Within HSE06 ΔSCF on r²SCAN+rVV10 geometries, a surface O atom (bonded to H and Si, and to Ga of the adsorbate; 0.1 Å above the adsorbate-free surface's top heavy atom) beside intact adsorbed GaMe2(OiPr) on SiO2(101) (α-cristobalite, single SiOH: 4.9 nm⁻²) (θ = 0.61 nm⁻²) (remark: its lab check passed, but had no case like this) is found to have an O 1s BE (vs. E_vac of the adsorbate-free surface, one-point calibration to experiment) of 539.43 eV and an O 1s CLS relative to the substrate component of 1.48 eV.

Within r²SCAN ΔSCF on r²SCAN+rVV10 geometries, a surface O atom (bonded to 3 Hf; 3.9 Å below the adsorbate-free surface's top heavy atom) beside reacted SiH3Cl (split into SiH3 (on O) and Cl (on Hf)) on HfO2 (amorphous, 6.7 surface OH per nm²) (θ = 0.84 nm⁻²) (remark: its lab check passed, but had no case like this; one small patch, and a learned potential made the glass; other products may be lower) is found to have an O 1s BE (vs. E_vac of the adsorbate-free surface, one-point calibration to experiment) of 534.19 eV, an O 1s CLS relative to the substrate component of -0.16 eV, an O 1s CLS in the initial-state approximation, relative to the substrate peak of -0.24 eV and an O 1s final-state shift vs. the substrate line of 0.08 eV.

A surface O atom (bonded to 3 Al; 2.5 Å below the adsorbate-free surface's top heavy atom) beside intact adsorbed HfCl4 on (0001) face of alpha-phase Al2O3, hydroxylated to 5.1 terminally bound and 5.1 bridge-bonded OH per nm² (θ = 0.73 nm⁻²) was studied in HSE06 ΔSCF on r²SCAN+rVV10 geometries (remark: its lab check passed, but had no case like this; a bond of the surface opens), where its O 1s BE (vs. E_vac of the adsorbate-free surface, one-point calibration to experiment) equals 535.85 eV and its O 1s CLS relative to the substrate component equals -0.64 eV.

Within HSE06 ΔSCF on r²SCAN+rVV10 geometries, a surface O atom (bonded to H and 2 La; accepting an H bond from O; 0.2 Å above the adsorbate-free surface's top heavy atom) beside intact adsorbed MeOH on hydroxylated hexagonal La2O3(0001) (10.0 OH/nm²) (θ = 0.83 nm⁻²) (remark: its lab check passed, but had no case like this; one of several forms of this termination; the surface is metastable, as it has a lower form; a bond of the surface opens; a little less sure, as it converged slowly) is found to have an O 1s BE (vs. E_vac of the adsorbate-free surface, one-point calibration to experiment) of 534.85 eV.

An O atom (bonded to H and O; donating an H bond to O) of intact adsorbed H2O2 on ZrO2(-111) (monoclinic, hydroxylated, bridging OH at 4.5 nm⁻²) (θ = 0.75 nm⁻²) was studied in r²SCAN ΔSCF on r²SCAN+rVV10 geometries (remark: its lab check passed, but had no case like this; at best metastable, as a reacted form is lower; a bond of the surface opens; less sure, as electrons probably drifted into a level that the hole pulls down), where its O 1s BE (vs. E_vac of the adsorbate-free surface, one-point calibration to experiment) equals 537.79 eV, its O 1s CLS relative to the substrate component equals 3.13 eV and its O 1s final-state shift vs. the substrate line equals 1.37 eV.

Within r²SCAN ΔSCF on r²SCAN+rVV10 geometries, a surface O atom (bonded to Zn, and to Sn of the adsorbate; 0.7 Å above the adsorbate-free surface's top heavy atom) beside the adsorbed product of the step O-H* + Sn(tBu)(NMe2)3 → O-Sn(tBu)(NMe2)2* + HNMe2 on hydroxylated wurtzite ZnO(0001) with a bridging OH density of 5.6 × 10¹⁴ cm⁻² (θ = 0.92 nm⁻²) (remark: its lab check passed, but had no case like this; the slab has an unscreened polarization field; the slab's own field lowers the top's lines by roughly 0.2 eV against the substrate's; the product may have lower forms) is found to have an O 1s BE (vs. E_vac of the adsorbate-free surface, one-point calibration to experiment) of 532.04 eV, an O 1s CLS relative to the substrate component of -1.23 eV and an O 1s CLS in the initial-state approximation, relative to the substrate peak of -1.20 eV.

A surface O atom (bonded to Si, and to Zr of the adsorbate; 0.1 Å above the adsorbate-free surface's top heavy atom) beside reacted ZrCp(NMe2)3 (turned into C11H24N3Zr (with H from the slab, on O)) on dimer-reconstructed Si0.5Ge0.5(100) bearing OH on Si and H on Ge in all dimers, in an alternating left-right pattern along the row (θ = 0.82 nm⁻²) was studied in HSE06 ΔSCF on r²SCAN+rVV10 geometries (remark: its lab check passed, but had no case like this; one random arrangement of the alloy; other products may be lower), where its O 1s BE (vs. E_vac of the adsorbate-free surface, one-point calibration to experiment) equals 534.38 eV.

Within r²SCAN ΔSCF on r²SCAN+rVV10 geometries, an O atom (bonded to Mo, and to 2 Cu of the surface) of intact adsorbed MoO2Cl2 on pristine copper (100) substrate (θ = 0.99 nm⁻²) (remark: its lab check passed, but had no case like this; at best metastable, as a reacted form is lower) is found to have an O 1s binding energy (referenced to the Fermi level, calibrated to one measured line) of 530.52 eV.